bare (10-10) face of beta-Si3N4, surface Si atom (bonded to 3 N, and to Cl of the adsorbate; 0.4 Å above the adsorbate-free surface's top heavy atom; Si-N 1.68 to 1.73 Å, Si-adsorbate Cl 2.20 Å) beside reacted ZrCl4 (split into Cl2Zr (on N and Si) and 2 × Cl (on Si)), coverage 0.76 per nm²; r²SCAN ΔSCF on r²SCAN+rVV10 geometries (remark: its lab check passed, but had no case like this; other products may be lower); core-level Si 2p3/2 binding energy (from the vacuum level of the adsorbate-free surface, calibrated to one measured line) 108.60 eV; core-level Si 2p3/2 binding-energy shift (relative to the substrate's own line) 1.21 eV; initial-state part of the Si 2p3/2 shift (relative to the substrate's own line) 1.22 eV; final-state (screening) part of the Si 2p3/2 shift (relative to the substrate's own line) -0.01 eV
TMS-functionalized α-cristobalite SiO2(101) with 2.4 O-TMS and 2.4 OH per nm², surface Si atom (bonded to O and 2 C, and to O of the adsorbate; 1.2 Å below the adsorbate-free surface's top heavy atom) beside reacted COS (turned into C2H3OS (with CH3 from the slab, on Si)), coverage 0.61 per nm²; PBEsol ΔSCF on r²SCAN+rVV10 geometries (remark: its lab check passed, but had no case like this; one of several forms of this termination; other products may be lower); core-level Si 2p3/2 binding energy (from the vacuum level of the adsorbate-free surface, calibrated to one measured line) 106.65 eV; core-level Si 2p3/2 binding-energy shift (relative to the substrate's own line) -0.93 eV
bare monoclinic HfO2(001), Si atom (in C3H10NSi; bonded to N and 3 C) of reacted SiMe3(NHSiMe3) (split into C3H10NSi (on Hf) and C3H9Si (on O)), coverage 0.95 per nm²; r²SCAN ΔSCF on r²SCAN+rVV10 geometries (remark: its lab check passed, but had no case like this; the surface is metastable, as it has a lower form; other products may be lower); core-level Si 2p3/2 binding energy (from the vacuum level of the adsorbate-free surface, calibrated to one measured line) 105.72 eV
H-capped Si(111) with H bonded 1:1 to the top-layer Si atoms, Si atom (in SiH3; bonded to 3 H, and to Si of the surface) of reacted SiH2 (turned into SiH3 (with H from the slab, on Si)), coverage 0.87 per nm²; r²SCAN ΔSCF on r²SCAN+rVV10 geometries (remark: its lab check passed, but had no case like this; other products may be lower); core-level Si 2p3/2 binding energy (from the vacuum level of the adsorbate-free surface, calibrated to one measured line) 104.83 eV; core-level Si 2p3/2 binding-energy shift (relative to the substrate's own line) 0.84 eV; initial-state part of the Si 2p3/2 shift (relative to the substrate's own line) -0.24 eV; final-state (screening) part of the Si 2p3/2 shift (relative to the substrate's own line) 1.08 eV
bare (111)-oriented copper surface, Si atom (bonded to N and 3 C) of intact adsorbed SiMe3(NH2), coverage 1.14 per nm²; r²SCAN ΔSCF on r²SCAN+rVV10 geometries (remark: its lab check passed, but had no case like this; the hole is probably overscreened in this small cell); core-level Si 2p3/2 binding energy (from the Fermi level, calibrated to one measured line) 101.17 eV
Cl-terminated Si0.5Ge0.5(100)-(2×1) (one Cl per dimer atom), Si atom (in H2ISi; bonded to 2 H and I, and to Cl of the surface) of reacted SiH2I2 (split into ClH2ISi (with Cl from the slab, with no bond to the surface) and I (on Ge)), coverage 0.82 per nm²; HSE06 ΔSCF on r²SCAN+rVV10 geometries (remark: its lab check passed, but had no case like this; one random arrangement of the alloy; other products may be lower); core-level Si 2p3/2 binding energy (from the vacuum level of the adsorbate-free surface, calibrated to one measured line) 107.34 eV; core-level Si 2p3/2 binding-energy shift (relative to the substrate's own line) 1.91 eV
clean C54-TiSi2(001), surface Si atom (bonded to 2 Si and 4 Ti, and to C of the adsorbate; 0.1 Å below the adsorbate-free surface's top heavy atom) beside intact adsorbed CF, coverage 0.64 per nm²; PBEsol ΔSCF on r²SCAN+rVV10 geometries (remark: its lab check passed, but had no case like this; the thin slab distorts; the surface is metastable, as it has a lower form; at best metastable, as a reacted form is lower); core-level Si 2p3/2 binding energy (from the Fermi level, calibrated to one measured line) 99.49 eV; core-level Si 2p3/2 binding-energy shift (relative to the substrate's own line) 0.33 eV
bare CoSi2(111), ending in a Si-Co-Si trilayer, surface Si atom (bonded to 3 Co and 2 Si, and to I of the adsorbate; 0.1 Å below the adsorbate-free surface's top heavy atom; one of 2 alike) beside intact adsorbed SiI4, coverage 0.91 per nm²; r²SCAN ΔSCF on r²SCAN+rVV10 geometries (remark: its lab check passed, but had no case like this; at best metastable, as a reacted form is lower); core-level Si 2p3/2 binding energy (from the Fermi level, calibrated to one measured line) 99.05 eV; core-level Si 2p3/2 binding-energy shift (relative to the substrate's own line) -0.34 eV; initial-state part of the Si 2p3/2 shift (relative to the substrate's own line) -0.10 eV; final-state (screening) part of the Si 2p3/2 shift (relative to the substrate's own line) -0.24 eV